First-principles data

| Formula | Symmetry | Theory | Result |
|---|---|---|---|
| Ca₃Hf₃WN₈ | R-3m | r2SCAN | electron density of states mass 0.37 m_e; effective density of conduction states at 300 K 5.7e+18 per cm³; distance to the next conduction band 0.46 eV; hole mass 0.55 m_e; hole density of states mass 1.0 m_e; effective density of valence states at 300 K 2.7e+19 per cm³ |
| CuCrHfS₄ | Imma | r2SCAN | electron density of states mass 0.35 m_e; effective density of conduction states at 300 K 5.3e+18 per cm³; distance to the next conduction band of its spin 0.20 eV; hole mass 0.83 m_e; hole density of states mass 1.3 m_e; effective density of valence states at 300 K 3.6e+19 per cm³ |
| LiPdGaO4 | Imma | r2SCAN | electron density of states mass 0.98 m_e; effective density of conduction states at 300 K 2.4e+19 per cm³; distance to the next conduction band 0.00 eV; hole mass 1.5 m_e; hole density of states mass 2.2 m_e; effective density of valence states at 300 K 8.2e+19 per cm³ |
| K₂LiSbS₄ | I-42m | r2SCAN+rVV10 | electron density of states mass 1.7 m_e; effective density of conduction states at 300 K 5.7e+19 per cm³; distance to the next conduction band 1.71 eV; hole mass 2.1 m_e; hole density of states mass 7.0 m_e; effective density of valence states at 300 K 4.6e+20 per cm³ |
| Ba₇H₁₂I₂ | P-6 | r2SCAN | electron density of states mass 3.7 m_e; effective density of conduction states at 300 K 1.8e+20 per cm³; distance to the next conduction band 0.02 eV; hole mass 1.8 m_e; hole density of states mass 3.3 m_e; effective density of valence states at 300 K 1.5e+20 per cm³ |
| Si(NH2)2F2 | C2/m | r2SCAN+rVV10 | electron density of states mass 0.50 m_e; effective density of conduction states at 300 K 8.8e+18 per cm³; distance to the next conduction band 1.69 eV; hole mass 1.3 m_e; hole density of states mass 7.6 m_e; effective density of valence states at 300 K 5.2e+20 per cm³ |
| Co₂Mn₃Cr(PO₄)₆ | P1 | r2SCAN+U | electron density of states mass 1.6 m_e; effective density of conduction states at 300 K 5.2e+19 per cm³; distance to the next conduction band of its spin 0.39 eV; distance to the conduction bottom of the other spin 0.24 eV; hole mass 3.7 m_e; hole density of states mass 2.8 m_e |
| Tl₂HgSnSe₄ | I-42m | r2SCAN+rVV10 | electron density of states mass 0.64 m_e; effective density of conduction states at 300 K 1.3e+19 per cm³; distance to the next conduction band 1.37 eV; hole mass 0.51 m_e; hole density of states mass 0.58 m_e; effective density of valence states at 300 K 1.1e+19 per cm³ |
| Bi2Pd(SeO3)4 | P21/c | r2SCAN | electron density of states mass 6.9 m_e; effective density of conduction states at 300 K 4.6e+20 per cm³; distance to the next conduction band 0.08 eV; hole mass 13 m_e; hole density of states mass 13 m_e; effective density of valence states at 300 K 1.2e+21 per cm³ |
| MnPtF₆ | R-3 | r2SCAN+U | electron density of states mass 14 m_e; effective density of conduction states at 300 K 1.3e+21 per cm³; distance to the next conduction band of its spin 0.01 eV; hole mass 35 m_e; hole density of states mass 21 m_e; effective density of valence states at 300 K 2.3e+21 per cm³ |
| Na₂ReF₆ | P4₂/mnm | r2SCAN | electron density of states mass 11 m_e; effective density of conduction states at 300 K 9.5e+20 per cm³; distance to the next conduction band of its spin 0.00 eV; distance to the conduction bottom of the other spin 1.51 eV; hole mass 18 m_e; hole density of states mass 11 m_e |
| Cs₂Mg₃SiAs₄ | C222 | r2SCAN+rVV10 | electron density of states mass 1.4 m_e; effective density of conduction states at 300 K 4.3e+19 per cm³; distance to the next conduction band 0.19 eV; hole mass 0.95 m_e; hole density of states mass 1.0 m_e; effective density of valence states at 300 K 2.6e+19 per cm³ |
| C₁₆H₁₉NO₂S | P-1 | r2SCAN+rVV10 | electron density of states mass 9.7 m_e; effective density of conduction states at 300 K 7.6e+20 per cm³; distance to the next conduction band 0.03 eV; hole mass 12 m_e; hole density of states mass 10 m_e; effective density of valence states at 300 K 8.1e+20 per cm³ |
| Ba₂MgBr₆ | P2₁/c | r2SCAN+rVV10 | electron density of states mass 0.35 m_e; effective density of conduction states at 300 K 5.2e+18 per cm³; distance to the next conduction band 0.26 eV; hole mass 2.0 m_e; hole density of states mass 2.3 m_e; effective density of valence states at 300 K 9e+19 per cm³ |
| Ba₃Cu₂O₄F₂ | I4/mmm | r2SCAN | electron density of states mass 2.7 m_e; effective density of conduction states at 300 K 1.1e+20 per cm³; distance to the next conduction band of its spin 0.00 eV; hole mass 0.50 m_e; hole density of states mass 3.0 m_e; effective density of valence states at 300 K 1.3e+20 per cm³ |
| RbK2Pb2F7 | C2/m | r2SCAN | electron density of states mass 0.80 m_e; effective density of conduction states at 300 K 1.8e+19 per cm³; distance to the next conduction band 0.85 eV; hole mass 2.5 m_e; hole density of states mass 2.4 m_e; effective density of valence states at 300 K 9.1e+19 per cm³ |